Calculated properties

Calculations on Cs2Li14Pb3O14 (Immm) with r²SCAN+SOC yield a valence-band spin splitting of 0.00 meV, a k-linear spin-splitting coefficient of the valence band of 0.00 eV Å, a spin splitting ΔCB of 0.00 meV and a CB spin-splitting coefficient α of 0.00 eV Å.

Calculations on C12H16N2O (P-1) with r²SCAN+SOC yield a valence-band spin splitting of 0.00 meV, a k-linear spin-splitting coefficient of the valence band of 0.00 eV Å, a spin splitting ΔCB of 0.00 meV and a CB spin-splitting coefficient α of 0.00 eV Å.

With r²SCAN+SOC, we obtain for CsF4 (P21/c) a valence-band spin splitting of 0.00 meV, a k-linear spin-splitting coefficient of the valence band of 0.00 eV Å, a spin splitting ΔCB of 0.00 meV and a CB spin-splitting coefficient α of 0.00 eV Å.

With r²SCAN+SOC, we obtain for TaP4S4Cl5 (P-1) a valence-band spin splitting of 0.00 meV, a k-linear spin-splitting coefficient of the valence band of 0.00 eV Å, a spin splitting ΔCB of 0.00 meV and a CB spin-splitting coefficient α of 0.00 eV Å.

Calculations on AlTiTaO6 (P42nm) with r²SCAN+SOC yield a valence-band spin splitting of 0.00 meV and a spin splitting ΔCB of 0.00 meV.

With r²SCAN+SOC, we obtain for La2SbO5F (P21/c) a valence-band spin splitting of 0.00 meV, a k-linear spin-splitting coefficient of the valence band of 0.00 eV Å, a spin splitting ΔCB of 0.00 meV and a CB spin-splitting coefficient α of 0.00 eV Å.

With r²SCAN+SOC, we obtain for lithium gallosilicate bromide sodalite (Li4Ga3Si3O12Br) a valence-band spin splitting of 0.00 meV and a spin splitting ΔCB of 0.00 meV.

Calculations on InSiSe3 (P-31m) with r²SCAN+SOC yield a valence-band spin splitting of 0.00 meV, a k-linear spin-splitting coefficient of the valence band of 0.00 eV Å, a spin splitting ΔCB of 0.00 meV and a CB spin-splitting coefficient α of 0.00 eV Å.

Calculations on SrCuAsSe3 (P21/m) with r²SCAN+SOC yield a valence-band spin splitting of 0.00 meV, a k-linear spin-splitting coefficient of the valence band of 0.00 eV Å, a spin splitting ΔCB of 0.00 meV and a CB spin-splitting coefficient α of 0.00 eV Å.

Calculations on Pb2HgI4 (R-3m) with r²SCAN+SOC yield a valence-band spin splitting of 0.00 meV, a k-linear spin-splitting coefficient of the valence band of 0.00 eV Å, a spin splitting ΔCB of 0.00 meV and a CB spin-splitting coefficient α of 0.00 eV Å.

With r²SCAN+SOC, we obtain for TlNpTiO6 (P312) a valence-band spin splitting of 430 meV and a spin splitting ΔCB of 74 meV.

Calculations on BaLa4Ti4O15 (P3c1) with r²SCAN+SOC yield a valence-band spin splitting of 10 meV and a spin splitting ΔCB of 0.00 meV.

Calculations on PbHg2S2I2 (P4/mbm) with r²SCAN+SOC yield a valence-band spin splitting of 0.00 meV, a k-linear spin-splitting coefficient of the valence band of 0.00 eV Å, a spin splitting ΔCB of 0.00 meV and a CB spin-splitting coefficient α of 0.00 eV Å.

Calculations on Tl2Sc2SnS6 (C2/m) with r²SCAN+SOC yield a valence-band spin splitting of 0.00 meV, a k-linear spin-splitting coefficient of the valence band of 0.00 eV Å, a spin splitting ΔCB of 0.00 meV and a CB spin-splitting coefficient α of 0.00 eV Å.

With r²SCAN+SOC, we obtain for C5H5AgN2O4 (C2/c) a valence-band spin splitting of 0.00 meV, a k-linear spin-splitting coefficient of the valence band of 0.00 eV Å, a spin splitting ΔCB of 0.00 meV and a CB spin-splitting coefficient α of 0.00 eV Å.

Calculations on Hf2Se3S3 (Pm) with r²SCAN+SOC yield a valence-band spin splitting of 0.00 meV, a k-linear spin-splitting coefficient of the valence band of 0.05 eV Å, a spin splitting ΔCB of 3 meV and a CB spin-splitting coefficient α of 0.10 eV Å.